Compound & Symmetry & System & Theory & Calculated minimum direct band gap [eV] \\
\hline
AuKC$_2$ & P4/mmm & (110) facet, 14.9 Å thick & PBEsol & 1.753 \\